Calculated properties

r2SCAN predicts that Al2Rb2Si3O10 in Fdd2, no. 43 has a hole effective mass along the c axis of 2.1 m_0, a mh* along b of 8.3 m_0 and a hole effective mass along a of 9.2 m_0.
r2SCAN predicts that Cu2NiP in R3m, no. 160 (remark: metallic, and in good metals electrons carry most of the heat) has a B/G of 3.64, a longitudinal speed of sound of 5.26 km s⁻¹, a shear wave velocity of 2.36 km s⁻¹, an average sound velocity of 2.66 km s⁻¹, a Debye characteristic temperature of 345 K and a theoretical minimum κL of 1.1 W m-1 K-1.
r2SCAN gives t-HfO2 an electron mass m* in the basal (ab) plane of 0.87 m_0 and an electron m* (∥ c) of 1.2 m_0.
HSE06 predicts that ThMnRbS3 in Cmcm, no. 63 has a theoretical bandgap energy of 0.00 eV.
r2SCAN shifted to the HSE06 gap+SOC gives TiPaLiO5 in C2/c, no. 15 a photon energy hν at the 1 per micron onset of direct absorption of 5.13 eV, a theoretical onset–gap separation (E_onset − E_gap) of 0.33 eV, a photon energy hν at the 10 per micron onset of direct absorption of 5.56 eV, a linear absorption coefficient (direct transitions, 589 nm) of 0.00 per μm and a limiting efficiency of a 0.5-micrometre-thick solar cell based on the direct absorption spectrum of 0.0 %.
r2SCAN+rVV10 gives Bi2CaTe4 in R-3m, no. 166 a bismuth 6s occupation number per atom of 2.0, a mean energy of the filled bismuth 6s states measured from the valence band edge of -10.80 eV, a bismuth 6p occupation number per atom of 2.5, a tellurium 5s occupation number per atom of 1.9, a mean energy of the filled tellurium 5s states measured from the valence band edge of -10.62 eV and a tellurium 5p occupation number per atom of 4.6.
r2SCAN gives Zr5Si2Se2 in Cmce, no. 64 an imaginary part of the interband dielectric function at 0.5 eV of 95, an imaginary part of the interband dielectric function at 0.75 eV of 49, an imaginary part of the interband dielectric function at 1 eV of 35, an imaginary part of the interband dielectric function at 1.25 eV of 32, an imaginary part of the interband dielectric function at 1.5 eV of 26 and an imaginary part of the interband dielectric function at 2 eV of 17.
r2SCAN predicts that Ru3CeSi2 in P6/mmm, no. 191 has a R at λ = 450 nm of 51 %, a R at λ = 550 nm of 49 %, a R at λ = 633 nm of 55 % and a R at λ = 650 nm of 55 %.